Calculated properties

## neutral Br atom interacting with a neutral Te atom in vacuum, zero of energy at infinitely separated atoms, lowest electronic state obtained
scalar-relativistic PBE0 results
remark: not checked against measurements
energy relative to the separated atoms at R = 0.7 Å: 908.9 eV
energy relative to the separated atoms at R = 0.8 Å: 553.0 eV
energy relative to the separated atoms at R = 0.9 Å: 342.2 eV
energy relative to the separated atoms at R = 1 Å: 219.4 eV
energy relative to the separated atoms at R = 1.1 Å: 145.0 eV
energy relative to the separated atoms at R = 1.2 Å: 97.53 eV

## neutral H atom interacting with a neutral Zn atom in vacuum, zero of energy at infinitely separated atoms, lowest electronic state obtained
scalar-relativistic PBE0 results
remark: not checked against measurements
energy relative to the separated atoms at R = 1.2 Å: 0.453 eV
energy relative to the separated atoms at R = 1.3 Å: -0.329 eV
energy relative to the separated atoms at R = 1.4 Å: -0.758 eV

## neutral Ga atom interacting with a neutral Os atom in vacuum, zero of energy at infinitely separated atoms, lowest electronic state obtained
scalar-relativistic LDA results
remark: not checked against measurements
energy relative to the separated atoms at R = 0.8 Å: 459.4 eV
energy relative to the separated atoms at R = 0.9 Å: 275.8 eV

## an isolated pair of neutral Ni atoms, lowest electronic state found, relative to the separate atoms
scalar-relativistic ωB97M-V results
remark: not checked against measurements
energy relative to the separated atoms at R = 0.25 Å: 8302.1 eV
energy relative to the separated atoms at R = 0.3 Å: 5370.1 eV
energy relative to the separated atoms at R = 0.35 Å: 3669.2 eV
energy relative to the separated atoms at R = 0.4 Å: 2524.9 eV
energy relative to the separated atoms at R = 0.45 Å: 1722.6 eV
energy relative to the separated atoms at R = 0.5 Å: 1200.8 eV

## neutral Cu atom interacting with a neutral Se atom in vacuum, zero of energy at infinitely separated atoms, lowest electronic state obtained
scalar-relativistic Hartree-Fock results
remark: not checked against measurements
energy relative to the separated atoms at R = 0.25 Å: 10064.2 eV
energy relative to the separated atoms at R = 0.3 Å: 6648.7 eV
energy relative to the separated atoms at R = 0.35 Å: 4391.0 eV
energy relative to the separated atoms at R = 0.4 Å: 2997.5 eV
energy relative to the separated atoms at R = 0.45 Å: 2132.6 eV
energy relative to the separated atoms at R = 0.5 Å: 1567.0 eV

## neutral Si atom interacting with a neutral Kr atom in vacuum, zero of energy at infinitely separated atoms, lowest electronic state obtained
scalar-relativistic r2SCAN results
remark: not checked against measurements
energy relative to the separated atoms at R = 0.2 Å: 9514.1 eV
energy relative to the separated atoms at R = 0.25 Å: 5912.1 eV
energy relative to the separated atoms at R = 0.3 Å: 3843.4 eV
energy relative to the separated atoms at R = 0.35 Å: 2622.6 eV
energy relative to the separated atoms at R = 0.4 Å: 1872.7 eV
energy relative to the separated atoms at R = 0.45 Å: 1387.4 eV

## an isolated pair of neutral Zr and Hg atoms, lowest electronic state found, relative to the separate atoms
scalar-relativistic PBE0 results
remark: not checked against measurements
energy relative to the separated atoms at R = 0.8 Å: 705.8 eV
energy relative to the separated atoms at R = 0.9 Å: 429.6 eV
energy relative to the separated atoms at R = 1 Å: 267.9 eV
energy relative to the separated atoms at R = 1.1 Å: 171.1 eV
energy relative to the separated atoms at R = 1.2 Å: 111.5 eV
energy relative to the separated atoms at R = 1.3 Å: 73.85 eV

## neutral Mn atom interacting with a neutral Pd atom in vacuum, zero of energy at infinitely separated atoms, lowest electronic state obtained
scalar-relativistic PBE0 results
remark: not checked against measurements
energy relative to the separated atoms at R = 0.6 Å: 1009.3 eV
energy relative to the separated atoms at R = 0.7 Å: 551.1 eV
energy relative to the separated atoms at R = 0.8 Å: 315.9 eV
energy relative to the separated atoms at R = 0.9 Å: 189.0 eV
energy relative to the separated atoms at R = 1 Å: 116.0 eV
energy relative to the separated atoms at R = 1.1 Å: 71.88 eV